Calculations on a complex of a W-on-Hf substitution and a missing O atom (W_Hf–V_O) in monoclinic hafnium oxide (P2₁/c) (charge +1, spin 1/2, on the O site with 4 Hf at a mean 2.20 Å, about C1 symmetry, nucleus: W with 6 O at 1.94 to 2.21 Å, part of the defect and with the most spin) with HSE06 hybrid DFT (remark: transition-metal guests' couplings missed their lab check; much of the isotropic part may be the PAW potential's error; the PAW potential made test molecules' isotropic parts too large; the orbital term is left out, and may be large; the isotropic part lacks core polarization; in a test radical the isotropic part was over 25% off the all-electron value) yield an isotropic ¹⁸³W hyperfine coupling a of -145 MHz.